DFT results

r2SCAN ΔSCF on r2SCAN+rVV10 geometries run on hydroxylated wurtzite ZnO(0001), with 5.6 bridging OH per nm², surface Zn atom (bonded to 3 O, and to Cl of the adsorbate; 1.4 Å below the adsorbate-free surface's top heavy atom) beside reacted Cl2 (split into Cl (on Zn) and Cl (on O and Zn)), coverage 0.92 per nm² (remark: its lab check passed, but had no case like this; the slab has an unscreened polarization field; the slab's own field lowers the top's lines by roughly 0.2 eV against the substrate's; its calibration, in a metal, may not carry over; other products may be lower) finished: Zn 2p3/2 binding energy (referenced to the vacuum level of the adsorbate-free surface, calibrated to one measured line) = 1024.50 eV